Calculated properties

* w-AlN, Ga–Zn defect pair (Ga_Al–Zn_Al), charge 0, spin 1/2, about Cs symmetry, nucleus: Al with 4 N at 1.89 to 1.90 Å, 2.89 Å from the atom with the most spin: DD-PBE0 on HSE06 geometries (remark: the isotropic part lacks core polarization) ²⁷Al Fermi contact coupling A_iso 6.41 MHz, ²⁷Al anisotropic hyperfine constant b (A∥ = a + 2b) 0.39 MHz
* α-Al2O3, Nb incorporated on the Al sublattice, charge 0, spin 1, about C3 symmetry, nucleus: Al with 6 O at 1.84 to 1.98 Å, 3.57 Å from the atom with the most spin, mean of 3 alike: r2SCAN on HSE06 geometries (remark: the isotropic part lacks core polarization) ²⁷Al Fermi contact coupling A_iso 8.74 MHz, ²⁷Al anisotropic hyperfine constant b (A∥ = a + 2b) 0.70 MHz